Simulation summary

| formula | space group | case | method | remark | result | measured |
|---|---|---|---|---|---|---|
| SiGe | P-3m1 | -3% uniaxial strain along [0001] | B3LYP | - | calculated energy band gap 1.37 eV | Si0.5Ge0.5 (alloy, amorphous): optical gap 1.45 eV (film, hydrogenated a-Si,Ge:H, about 50 at.% Ge, glow discharge, Tauc plot) |
| carborundum | P-6m2, No. 187 | - | DFT (PBE) | - | K0 192 GPa | SiC (phase not stated): bulk modulus 226 GPa (ceramic, ultrasonic pulse-echo) |
| Ta2O5 | Cmmm | +3% biaxial strain in the (001) plane | DFT (PBE) | doubtful | CBM effective mass 0.43 m_0 | - |
| Ga3InTe2Se2 | P3m1, No. 156 | -2% axial strain in the [0001] direction | r²SCAN+D3(BJ)-ATM | - | calculated lowest direct band-gap energy E_dir 0.472 eV | - |